- tetragonal Rh3NiFe4 (I4/mmm, No. 139): DFT-r2SCAN (remark: metallic, and in good metals electrons carry most of the heat) K/G 3.12, longitudinal sound velocity 5.57 km/s, speed of sound (transverse waves) 2.64 km/s, average sound velocity 2.97 km/s, T_Debye 376 K, minimal lattice thermal conductivity (k_min) 1.1 W/(m·K)
- orthorhombic FeLaC (Fmmm, No. 69): r2SCAN+rVV10 (remark: metallic, and in good metals electrons carry most of the heat) K/G 2.67, longitudinal sound velocity 3.97 km/s, speed of sound (transverse waves) 1.98 km/s, average sound velocity 2.22 km/s, T_Debye 258 K, minimal lattice thermal conductivity (k_min) 0.67 W/(m·K)
- rhombohedral AuLaO2 (R-3m, No. 166): DFT-r2SCAN K/G 5.39, longitudinal sound velocity 4.09 km/s, speed of sound (transverse waves) 1.58 km/s, average sound velocity 1.79 km/s, T_Debye 198 K, minimal lattice thermal conductivity (k_min) 0.56 W/(m·K)
- tetragonal RuCoY2Si2 (P-4m2, No. 115): DFT-r2SCAN (remark: metallic, and in good metals electrons carry most of the heat) K/G 1.57, longitudinal sound velocity 5.79 km/s, speed of sound (transverse waves) 3.40 km/s, average sound velocity 3.77 km/s, T_Debye 426 K, minimal lattice thermal conductivity (k_min) 1.0 W/(m·K)